DFT results

According to HSE06+D3(BJ), Cu2Te in Cmcm (+2% biaxial strain in the (010) plane, other dimensions held) has a N(E) within ~0.2 eV of EF of 0.299 states/eV per atom. At the PBEsol level, Cu₂Al₅ in R3̄m, no. 166 (+0.8% biaxial strain parallel to (0001)) shows a N(E) within ~0.2 eV of EF of 0.347 states/eV per atom, an E(ε) − E(0) of 0.992 meV per atom and a half-trace of the in-plane stress tensor (compression negative) of 1.384 GPa. At the PBEsol+D3(BJ) level, CaAuAs in P6̄m2, no. 187 (-2.4% uniaxial strain parallel to [11̄00]) shows a N(E) within ~0.2 eV of EF of 0.304 states/eV per atom, an average Fermi velocity of 4.802 10⁵ m/s, an E(ε) − E(0) of 4.586 meV per atom and a uniaxial tensile stress (negative in compression) of -2.940 GPa. According to r²SCAN, TaIr in Cmcm, no. 63 has a N(E) within ~0.2 eV of EF of 0.539 states/eV per atom, an average Fermi velocity of 3.797 10⁵ m/s, a Hill shear modulus of 103.5 GPa, a modulus of elasticity (Hill average) of 275.9 GPa, a ν (Hill average) of 0.332 and a polycrystalline longitudinal sound velocity of 4.671 km/s. According to vdW-DF-cx, ε-Au₃In (+1.5% biaxial strain parallel to (001)) has a N(E) within ~0.2 eV of EF of 0.321 states/eV per atom. At the PBEsol level, LaGa₂Si₂ in P3̄m1, no. 164 shows a N(E) within ~0.2 eV of EF of 0.415 states/eV per atom. According to r²SCAN, BaIr₂Ga₅ in Immm, no. 71 has a N(E) within ~0.2 eV of EF of 0.394 states/eV per atom. According to PBEsol, PdAg₂CuSn₂ in Immm, no. 71 has a N(E) within ~0.2 eV of EF of 0.364 states/eV per atom. At the MGGAC level, MnFeNi₄Ga₂ in P4/mmm, no. 123 (+3% uniaxial strain parallel to [001]) shows a N(E) within ~0.2 eV of EF of 0.285 states/eV per atom, a spin polarization near the Fermi level of 21.22 % and a largest single-site spin moment (m_max) of 3.786 Bohr magnetons. According to rVV10, Sn₃Ge in I4̄2d, no. 122 has a N(E) within ~0.2 eV of EF of 0.511 states/eV per atom. At the HSE06 level, P4Te3 in R-3m shows a N(E) within ~0.2 eV of EF of 0.083 states/eV per atom. According to LDA, AmNTe in P4/nmm has a N(E) within ~0.2 eV of EF of 0.771 states/eV per atom, a spin polarization near the Fermi level of 42.79 % and a largest single-site spin moment (m_max) of 4.481 Bohr magnetons. According to PBEsol, Zr₂MnZn in P4/mmm, no. 123 (7.5 GPa) has a N(E) within ~0.2 eV of EF of 0.736 states/eV per atom and an average Fermi velocity of 3.620 10⁵ m/s. At the PBEsol+D3 level, HgCu₄S₅ in I4̄, no. 82 shows a N(E) within ~0.2 eV of EF of 0.693 states/eV per atom. According to PBEsol+D3(BJ), SbSe₂ in P3̄m1, no. 164 has a N(E) within ~0.2 eV of EF of 0.574 states/eV per atom and an average Fermi velocity of 4.527 10⁵ m/s. According to HISS, SrMnPb in P4/nmm, no. 129 (lattice parameters set to SrMnGe values) has a N(E) within ~0.2 eV of EF of 0.403 states/eV per atom, a spin polarization near the Fermi level of -33.96 % and a largest single-site spin moment (m_max) of 4.273 Bohr magnetons.